Benchmark for AgMnF3 (Pm-3m)

Lattice constant a
- calculated, r2SCAN: 4.095 Å
- measured: 4.03 Å (cubic perovskite)